- H loss from adsorbed AlH(CH₃)₂ to give Al(CH₃)₂* and H* on Al/Ir-terminated IrAl(110) with 3.9 atoms/nm² of predeposited Al, lateral cell area: 1.02 nm²: RPBE//rev-vdW-DF2 (remark: no saddle was found on the path) E_max(proposed path) − E(separately adsorbed products) 0.62 eV, apparent barrier along the proposed path, referenced to the gas-phase reactant -1.33 eV
- α-cristobalite SiO₂(101) surface with 4.9 single silanol groups/nm², reaction O-Ge(OMe)3* + H2O → O-Ge(OH)(OMe)2* + MeOH (co-reactant's ligand exchange; following O-H* + Ge(OMe)4 → O-Ge(OMe)3* + MeOH; the grafted Ge is bonded to one O of the surface), lateral cell size 1.63 nm²: r2SCAN+rVV10 ZPE contribution to E_a (from the adsorbed state) -0.01 eV, change in zero-point energy from the separated reactants to the transition state 0.11 eV, zero-point energy correction to the adsorption energy before reaction 0.12 eV, ΔZPE (separated reactants → separated products) 0.06 eV
- wurtzite AlN with Li on 8.33% of the cation sites and Ta on 8.33% of the cation sites, stress-free, one quasi-random Al40Li4Ta4N48 cell: HSE06 on r2SCAN+rVV10 geometries (remark: this method missed its lab check) calculated energy gap (counting any defect levels) 1.87 eV
- gas-phase reaction Ru(cyclo[CHCHCHCHN])(EtCp) + Si(CH3)(OSiH3)3 → Ru(cyclo[CHCHCHCHN])(CH3) + Si(OSiH3)3(cyclo[C(CH2CH3)CHCHCHCH]), second reactant: a molecular model of a methyl; surface modeled: a low-k organosilicate: ωB97X-D3(BJ) ΔS_TS (298 K, 1 bar, singlet, step 2 of 2, vs. separated reactants) -233.8 J/(mol K), ΔE_ZPE (separated reactants → transition state of singlet step 2 of 2) 4.2 kJ/mol